Ba-Ca-Mg compound Ba2CaMg3 in P4/mmm, no. 123
functional: DFT-PBEsol
elastic constant C33: 30.29 GPa
elastic constant C44: 20.01 GPa
Poisson's ratio (Hill average): 0.238

IrRh2Ni2Al5 in P4/mmm
functional: DFT-PBEsol
elastic constant C33: 245.8 GPa
elastic constant C44: 125.6 GPa
Poisson's ratio (Hill average): 0.314
longitudinal speed of sound in a polycrystal: 6.109 km/s
transverse speed of sound in a polycrystal: 3.183 km/s
elastic Debye temperature: 455.0 K

CaGeSeO6 in P312, no. 149
functional: DFT-PBEsol
elastic constant C33: 145.1 GPa
elastic constant C44: 49.14 GPa
Poisson's ratio (Hill average): 0.276
longitudinal speed of sound in a polycrystal: 6.729 km/s
transverse speed of sound in a polycrystal: 3.746 km/s
elastic Debye temperature: 548.4 K

Ti4SiC2As in P-6m2
functional: DFT-PBEsol
elastic constant C33: 301.7 GPa
elastic constant C44: 155.1 GPa
Poisson's ratio (Hill average): 0.270
longitudinal speed of sound in a polycrystal: 7.693 km/s
transverse speed of sound in a polycrystal: 4.321 km/s
elastic Debye temperature: 612.2 K

Ti2CO in I4_1/amd, no. 141
functional: DFT-PBEsol
elastic constant C33: 429.6 GPa
elastic constant C44: 139.8 GPa
Poisson's ratio (Hill average): 0.221
longitudinal speed of sound in a polycrystal: 9.418 km/s
transverse speed of sound in a polycrystal: 5.638 km/s
elastic Debye temperature: 869.9 K

Y-Pd-Cu compound Y3PdCu2 in P4/mmm, no. 123
functional: DFT-PBEsol
elastic constant C33: 128.0 GPa
elastic constant C44: 38.37 GPa
Poisson's ratio (Hill average): 0.319
longitudinal speed of sound in a polycrystal: 4.373 km/s
transverse speed of sound in a polycrystal: 2.257 km/s
elastic Debye temperature: 275.5 K

Y-Sc-In compound Y5Sc4In4 in I4/m, no. 87
functional: DFT-PBEsol
elastic constant C33: 93.47 GPa
elastic constant C44: 49.61 GPa
Poisson's ratio (Hill average): 0.336

Mg-La-Y compound Mg5La4Y in P4/mmm, no. 123
functional: DFT-PBEsol
elastic constant C33: 49.77 GPa
elastic constant C44: 40.89 GPa
Poisson's ratio (Hill average): 0.255

Hf6Sn2Ge (hafnium tin germanide) in P-62m, no. 189
functional: DFT-PBEsol
elastic constant C33: 171.4 GPa
elastic constant C44: 81.79 GPa
Poisson's ratio (Hill average): 0.277
longitudinal speed of sound in a polycrystal: 4.238 km/s
transverse speed of sound in a polycrystal: 2.355 km/s
elastic Debye temperature: 284.6 K

ordered Sc0.875Al0.125N in R-3m, no. 166
functional: DFT-PBEsol
elastic constant C33: 454.1 GPa
elastic constant C44: 155.0 GPa
Poisson's ratio (Hill average): 0.204

La-Au-Ag compound LaAu4Ag2 in I4/mmm, no. 139
functional: DFT-HSE06
elastic constant C33: 168.1 GPa
elastic constant C44: 18.86 GPa
Poisson's ratio (Hill average): 0.382

ordered Cd0.5Hg0.5BeTe2 in I-42m, no. 121
functional: vdW-DF2
elastic constant C33: 59.41 GPa
elastic constant C44: 22.27 GPa
highest zone-centre vibration of the computed cell: 392.0 cm⁻¹
energy of mixing from CdHg3Te4 and CdBe3Te4 in the I-42m structure: 38.81 meV/atom
Poisson's ratio (Hill average): 0.294
longitudinal speed of sound in a polycrystal: 3.330 km/s

V-Ru-Zn compound V3Ru4Zn in R-3m, no. 166
functional: DFT-PBEsol
elastic constant C33: 423.1 GPa
elastic constant C44: 114.1 GPa
Poisson's ratio (Hill average): 0.310
longitudinal speed of sound in a polycrystal: 6.517 km/s
transverse speed of sound in a polycrystal: 3.422 km/s
elastic Debye temperature: 483.8 K

Ca4S3 (calcium sulfide) in R-3m, no. 166
functional: DFT-PBEsol
elastic constant C33: 87.25 GPa
elastic constant C44: 22.15 GPa
Poisson's ratio (Hill average): 0.257
longitudinal speed of sound in a polycrystal: 5.821 km/s
transverse speed of sound in a polycrystal: 3.328 km/s
elastic Debye temperature: 375.8 K

Ta4WC5 (tantalum tungsten carbide) in I4/mmm, no. 139
functional: DFT-PBEsol
elastic constant C33: 770.7 GPa
elastic constant C44: 169.5 GPa
Poisson's ratio (Hill average): 0.247
longitudinal speed of sound in a polycrystal: 6.561 km/s
transverse speed of sound in a polycrystal: 3.804 km/s
elastic Debye temperature: 568.7 K

Ti4C2SbP in P-6m2, no. 187
functional: DFT-PBEsol
elastic constant C33: 312.7 GPa
elastic constant C44: 131.1 GPa
Poisson's ratio (Hill average): 0.257
longitudinal speed of sound in a polycrystal: 7.266 km/s
transverse speed of sound in a polycrystal: 4.153 km/s
elastic Debye temperature: 578.9 K

RbYTlInI6 in R3, no. 146
functional: DFT-r2SCAN
elastic constant C33: 12.05 GPa
elastic constant C44: 4.89 GPa
energy of mixing from RbYIn2I6 and RbYTl2I6 in the R3 structure: -0.328 meV/atom
Poisson's ratio (Hill average): 0.403
longitudinal speed of sound in a polycrystal: 1.869 km/s
transverse speed of sound in a polycrystal: 0.752 km/s

WMoCrC3 in P3m1
functional: DFT-PBEsol
elastic constant C33: 892.8 GPa
elastic constant C44: 284.4 GPa
Poisson's ratio (Hill average): 0.219
longitudinal speed of sound in a polycrystal: 8.248 km/s
transverse speed of sound in a polycrystal: 4.946 km/s
elastic Debye temperature: 767.2 K

MgScHf in P4/nmm
functional: DFT-PBEsol
elastic constant C33: 87.79 GPa
elastic constant C44: 56.15 GPa
Poisson's ratio (Hill average): 0.247
longitudinal speed of sound in a polycrystal: 4.284 km/s
transverse speed of sound in a polycrystal: 2.482 km/s
elastic Debye temperature: 291.8 K

MoPd8 in I4/mmm
functional: DFT-PBEsol
elastic constant C33: 283.9 GPa
elastic constant C44: 110.5 GPa
Poisson's ratio (Hill average): 0.339
longitudinal speed of sound in a polycrystal: 5.183 km/s
transverse speed of sound in a polycrystal: 2.558 km/s
elastic Debye temperature: 350.5 K

Ag5Cu2 in I4/mmm
functional: DFT-PBEsol
elastic constant C33: 146.4 GPa
elastic constant C44: 60.88 GPa
Poisson's ratio (Hill average): 0.368
longitudinal speed of sound in a polycrystal: 4.136 km/s
transverse speed of sound in a polycrystal: 1.892 km/s
elastic Debye temperature: 256.6 K

Hf2SnS6 in P-31m
functional: rVV10
elastic constant C33: 37.37 GPa
elastic constant C44: 8.48 GPa
Poisson's ratio (Hill average): 0.264

ordered Hf0.5Zr2.5In2 in P4/mmm, no. 123
functional: DFT-PBEsol
elastic constant C33: 139.9 GPa
elastic constant C44: 80.72 GPa
Poisson's ratio (Hill average): 0.300
longitudinal speed of sound in a polycrystal: 4.441 km/s
transverse speed of sound in a polycrystal: 2.372 km/s
elastic Debye temperature: 283.6 K

Sr-Au-Al compound Sr3Au2Al7 in R-3m, no. 166
functional: DFT-PBEsol
elastic constant C33: 136.6 GPa
elastic constant C44: 45.62 GPa
Poisson's ratio (Hill average): 0.231
longitudinal speed of sound in a polycrystal: 4.713 km/s
transverse speed of sound in a polycrystal: 2.789 km/s
elastic Debye temperature: 331.9 K

Ta-Ir-Rh compound TaIrRh in P6_3/mmc, no. 194
functional: DFT-PBEsol
elastic constant C33: 535.0 GPa
elastic constant C44: 82.07 GPa
Poisson's ratio (Hill average): 0.332
longitudinal speed of sound in a polycrystal: 5.080 km/s
transverse speed of sound in a polycrystal: 2.549 km/s
elastic Debye temperature: 345.2 K

Sr-Ag-Zn compound SrAg4Zn in P-6m2, no. 187
functional: DFT-r2SCAN
elastic constant C33: 115.7 GPa
elastic constant C44: 23.18 GPa
Poisson's ratio (Hill average): 0.337
longitudinal speed of sound in a polycrystal: 3.667 km/s
transverse speed of sound in a polycrystal: 1.820 km/s
elastic Debye temperature: 220.1 K

Zr2BTe in P6_3/mmc, no. 194
functional: DFT-PBEsol
elastic constant C33: 243.7 GPa
elastic constant C44: 117.8 GPa
Poisson's ratio (Hill average): 0.230
longitudinal speed of sound in a polycrystal: 5.803 km/s
transverse speed of sound in a polycrystal: 3.436 km/s
elastic Debye temperature: 426.8 K

Sc-Ru-Ga compound Sc4Ru3Ga in R-3m, no. 166
functional: DFT-PBEsol
elastic constant C33: 226.0 GPa
elastic constant C44: 56.30 GPa
Poisson's ratio (Hill average): 0.333
longitudinal speed of sound in a polycrystal: 5.457 km/s
transverse speed of sound in a polycrystal: 2.729 km/s
elastic Debye temperature: 359.1 K

LaYScAlO6 in R3, no. 146
functional: DFT-PBEsol
elastic constant C33: 240.4 GPa
elastic constant C44: 54.14 GPa
highest zone-centre vibration of the computed cell: 663.9 cm⁻¹
energy of mixing from LaSc2AlO6 and LaY2AlO6 in the R3 structure: 51.30 meV/atom
Poisson's ratio (Hill average): 0.300
longitudinal speed of sound in a polycrystal: 6.806 km/s

TiVC in I-4m2
functional: DFT-PBEsol
elastic constant C33: 283.8 GPa
elastic constant C44: 99.46 GPa
Poisson's ratio (Hill average): 0.285
longitudinal speed of sound in a polycrystal: 7.870 km/s
transverse speed of sound in a polycrystal: 4.313 km/s
elastic Debye temperature: 626.0 K

Sc-Zr-Zn compound ScZr2Zn6 in P6/mmm, no. 191
functional: DFT-PBEsol
elastic constant C33: 130.1 GPa
elastic constant C44: 67.79 GPa
Poisson's ratio (Hill average): 0.247
longitudinal speed of sound in a polycrystal: 5.281 km/s
transverse speed of sound in a polycrystal: 3.062 km/s
elastic Debye temperature: 396.4 K

Mg6IrZn in I4/mmm
functional: DFT-PBEsol
elastic constant C33: 57.69 GPa
elastic constant C44: 60.10 GPa
Poisson's ratio (Hill average): 0.282